First-principles data

W<sub>3</sub>P<sub>2</sub>N [R32, No. 155] by PET-MAD-S 1.6 (machine-learned potential) -> bulk modulus 266 GPa
Al<sub>3</sub>Ga<sub>3</sub>Nb<sub>2</sub> [P-4m2, No. 115], neutral Ga-on-Al antisite (next to 4 Al, 4 Ga and 4 Nb), pure-element reservoirs, 32-atom supercell by DFT (r2SCAN) -> formation energy 0.30 eV
V<sub>3</sub>WTa<sub>2</sub>C<sub>6</sub> [C2/m, No. 12], neutral vanadium-site vacancy (site 1 of 2), cell size N<sub>atoms</sub> = 24 by DFT (r2SCAN) -> density of states within about 0.4 eV of the Fermi level 0.425 states/eV per atom
Pd<sub>2</sub>Si<sub>5</sub>GeP<sub>4</sub> [P1, No. 1] by hybrid DFT (HSE06) -> mean electron effective mass 0.20 m_e
KLiMnCl6 [P312] by DFT (r2SCAN) (remark: doubtful) -> hole mass (harmonic mean over directions) 4.353 m_e
AuLa<sub>2</sub> [Pnma, No. 62], (0 0 1)-oriented surface, 9.4-Å-thick slab by r2SCAN+SOC -> work function 2.51 eV
YSc3In2N6 [P2/m], neutral Sc vacancy (site 1 of 2), 24-atom cell by v2-sregTM (remark: doubtful: the moment doesn't fit the electron count, so bands are partly filled on this k-mesh) -> net spin moment of the cell 2.123 μB, largest spin moment on one atom 0.282 μB
LaIr2GeSi [I4mm], (100) surface, 4.1 Å film by HISS -> density of states within about 0.2 eV of the Fermi level 0.427 states/eV per atom
TiI2O7 [Cmc21], neutral I interstitial, 40-atom cell by hybrid DFT (HSE06) (remark: doubtful: the cell's symmetry or starting geometry may have kept it from a lower structure) -> calculated gap between filled and empty levels 0.000 eV
GeHfO<sub>3</sub> [R3m, No. 160], Ta substituting for Hf, substitution level 1/9 by hybrid DFT (HSE06) -> substitution energy 3.43 eV
Cu<sub>2</sub>BaSi [R-3m, No. 166], Li substituting for Cu, substitution level 1/16 by DFT (PBEsol) -> substitution energy 0.03 eV
Rh<sub>2</sub>Yb [Fd-3m, No. 227], Ir substituting for Rh, substitution level 1/16 by hybrid DFT (HSE06) -> density of states within about 0.4 eV of the Fermi level 1.324 states/eV per atom, spin polarisation near the Fermi level -13.17 %, largest spin moment on one atom 0.206 μB